Calculated properties

Q: What does r²SCAN+SOC give for the (110) surface plane of Ir-In-Ga compound Ir₂InGa (space group P4/mmm, tetragonal) (8.4 Å thick layer)?
A: The density of states within about 0.2 eV of the Fermi level is 0.632 states/eV per atom.

Q: What does DFT-PBEsol give for Cl₃IIn₂RbTl (space group Pm, monoclinic)?
A: The density is 4.452 g/cm³, the mean distance to the nearest neighbour is 3.016 Å, the lattice constant a is 8.063 Å, the lattice constant b is 4.541 Å, the lattice constant c is 8.103 Å and the β of the conventional cell is 108.8 °.

Q: What does SevenNet-l3i5 (machine-learned potential) give for a neutral P vacancy in In3AlN2P2 (space group Amm2) (32-atom cell, from the pure elements)?
A: The formation energy is 0.96 eV.

Q: What does DFT-HSE06 give for magnesium copper gallium oxide (Mg₆CuGaO₈) (space group P4/mmm, tetragonal)?
A: The density of states within about 0.4 eV of the Fermi level is 0.014 states/eV per atom.

Q: What does SOGGA give for the Mo-Ru-Cu compound Mo₂RuCu (space group P4mm, tetragonal)?
A: The calculated band gap is 0.00 eV.

Q: What does DFT-r2SCAN give for Bi_Ag in delafossite AgInO₂ (1/7 substitution)?
A: The lattice constant a is 3.284 Å, the lattice constant c is 19.30 Å, the mean distance from the doped site to its 2 nearest neighbours is 2.286 Å and the change in volume per atom is 1.821 %.

Task: estimate the DD-r²SCANH result for V_S (q = 0) (site 3 of 3) in calcium sulfide (Ca₆S₅) (space group C2/m, monoclinic) (33 atoms/cell).
Answer: calculated widest gap near the Fermi level 1.991 eV and calculated gap between filled and empty levels 1.008 eV

Q: What does DFT-HSE06 give for the (100) surface of NiSeO3 (space group Pnma) (5.8 Å film) (remark: not the ground state)?
A: The mean distance to the nearest neighbour is 1.766 Å, the distance between the film's outermost nuclei is 4.848 Å and the shortest distance between two atoms is 1.695 Å.

Task: estimate the v2-sregTM result for the Co-Al compound CoAl₅ (space group P3̄m1, trigonal).
Answer: density of states within about 0.2 eV of the Fermi level 0.429 states/eV per atom, spin polarisation near the Fermi level -22.16 % and largest spin moment on one atom 0.726 μB

Q: What does MACE-MPA-0 (machine-learned potential) give for the (112̄0) surface plane of strontium lanthanum copper antimonide (SrLaCu₂Sb₂) (space group P3̄m1, trigonal) (4.4 Å thick layer)?
A: The surface energy is 0.77 J/m2.

Q: What does DFT-PBEsol give for Zn substituting for Al in TaIrAl2 (space group P4/mmm) (1 in 16)?
A: The density of states within about 0.4 eV of the Fermi level is 0.254 states/eV per atom.

Task: estimate the DFT-r2SCAN result for a (100)-oriented AgIn₂PSe₂ surface (space group I4̄m2, tetragonal) (4.2 Å thick layer).
Answer: electron affinity 4.12 eV